Computed values

When C8H4P2 (space group P2_1/c, #14) is calculated with HSE06+D3, the average distance from the P site to its first coordination shell is 1.540 Å.
When InNaSe2 (space group I-42d, #122) is calculated with DFT-PBEsol, the elastic modulus C33 is 20.38 GPa, the elastic modulus C44 is 12.60 GPa, the ν_VRH is 0.369, the longitudinal acoustic velocity (polycrystalline average) is 2.844 km s⁻¹, the polycrystalline transverse sound velocity is 1.295 km s⁻¹ and the Debye temperature Θ_D from the average sound velocity is 140.0 K.